First-principles data

When Sc4GeSbTe2 in P2/m is calculated with DFT (r2SCAN), the elastic tensor component C11 is 126 GPa, the elastic tensor component C12 is 38.2 GPa, the elastic tensor component C13 is 46.0 GPa, the elastic tensor component C22 is 128 GPa, the elastic tensor component C23 is 46.1 GPa and the elastic tensor component C33 is 114 GPa.
When NbMoPt6 in Pmm2 is calculated with DFT (r2SCAN), the elastic tensor component C11 is 449 GPa, the elastic tensor component C12 is 176 GPa, the elastic tensor component C13 is 205 GPa, the elastic tensor component C22 is 481 GPa, the elastic tensor component C23 is 194 GPa and the elastic tensor component C33 is 443 GPa.
When Sc6SnSb5 in C2/m is calculated with r2SCAN+rVV10, the elastic tensor component C44 is 53.3 GPa, the elastic tensor component C55 is 52.7 GPa, the elastic tensor component C66 is 36.6 GPa, the elastic tensor component C15 is -23.3 GPa, the elastic tensor component C25 is 23.5 GPa and the elastic tensor component C35 is -0.6 GPa.
We ran DFT (r2SCAN) on Na3MoO4F in Pnma and found that its elastic tensor component C11 is 47.4 GPa, its elastic tensor component C12 is 20.2 GPa, its elastic tensor component C13 is 24.8 GPa, its elastic tensor component C22 is 80.5 GPa, its elastic tensor component C23 is 31.1 GPa and its elastic tensor component C33 is 85.2 GPa.
When Er3NiGaS7 in P6_3 is calculated with DFT (r2SCAN), the elastic tensor component C11 is 120 GPa, the elastic tensor component C12 is 37.8 GPa, the elastic tensor component C13 is 47.6 GPa, the elastic tensor component C33 is 123 GPa and the elastic tensor component C44 is 42.0 GPa.
When Mg6NiAu5 in Cmmm is calculated with DFT (r2SCAN), the elastic tensor component C11 is 158 GPa, the elastic tensor component C12 is 37.5 GPa, the elastic tensor component C13 is 85.7 GPa, the elastic tensor component C22 is 151 GPa, the elastic tensor component C23 is 84.8 GPa and the elastic tensor component C33 is 108 GPa.
We ran DFT (r2SCAN) on NiMn2Se4 in C2/m and found that its elastic tensor component C11 is 107 GPa, its elastic tensor component C12 is 45.7 GPa, its elastic tensor component C13 is 42.2 GPa, its elastic tensor component C22 is 110 GPa, its elastic tensor component C23 is 45.3 GPa and its elastic tensor component C33 is 110 GPa.
We ran r2SCAN+U on MgV3O8 in P2_1/c and found that its elastic tensor component C44 is 62.1 GPa, its elastic tensor component C55 is 41.7 GPa, its elastic tensor component C66 is 47.2 GPa, its elastic tensor component C15 is -9.8 GPa, its elastic tensor component C25 is -22.1 GPa and its elastic tensor component C35 is -21.1 GPa.
When Sc5Co4Sn in P4/mmm is calculated with DFT (r2SCAN), the elastic tensor component C11 is 168 GPa, the elastic tensor component C12 is 43.4 GPa, the elastic tensor component C13 is 63.6 GPa, the elastic tensor component C33 is 151 GPa, the elastic tensor component C44 is 60.6 GPa and the elastic tensor component C66 is 58.6 GPa.
When CaCr2O6 in C2/m is calculated with r2SCAN+U, the elastic tensor component C44 is 60.7 GPa, the elastic tensor component C55 is 43.5 GPa, the elastic tensor component C66 is 22.8 GPa, the elastic tensor component C15 is -19.3 GPa, the elastic tensor component C25 is -5.9 GPa and the elastic tensor component C35 is -14.5 GPa.
We ran DFT (r2SCAN) on K2Mg(H2P2O7)2·2H2O in P-1 and found that its elastic tensor component C45 is -0.1 GPa, its elastic tensor component C46 is 0.2 GPa and its elastic tensor component C56 is 1.6 GPa.
We ran r2SCAN+rVV10 on Rb2TiSe2S in P-1 and found that its elastic tensor component C44 is 12.0 GPa, its elastic tensor component C55 is 5.3 GPa, its elastic tensor component C66 is 3.5 GPa, its elastic tensor component C14 is 0.8 GPa, its elastic tensor component C15 is -0.2 GPa and its elastic tensor component C16 is -0.2 GPa.
When Zr5Ge2Te in I4/mcm is calculated with DFT (r2SCAN), the elastic tensor component C11 is 250 GPa, the elastic tensor component C12 is 69.2 GPa, the elastic tensor component C13 is 77.2 GPa, the elastic tensor component C33 is 208 GPa, the elastic tensor component C44 is 80.1 GPa and the elastic tensor component C66 is 79.4 GPa.
We ran r2SCAN+U on La2FePtO6 in P-1 and found that its elastic tensor component C44 is 42.2 GPa, its elastic tensor component C55 is 6.8 GPa, its elastic tensor component C66 is 71.1 GPa, its elastic tensor component C14 is 10.4 GPa, its elastic tensor component C15 is 12.0 GPa and its elastic tensor component C16 is 17.7 GPa.
When Sr8MgAg2 in C2/m is calculated with DFT (r2SCAN) (remark: elastically unstable), the elastic tensor component C46 is 1.5 GPa.
When BiAuIn4Se8 in R3m is calculated with r2SCAN+rVV10, the elastic tensor component C11 is 87.4 GPa, the elastic tensor component C12 is 50.4 GPa, the elastic tensor component C13 is 50.2 GPa, the elastic tensor component C33 is 90.7 GPa, the elastic tensor component C44 is 12.4 GPa and the elastic tensor component C14 is 8.6 GPa.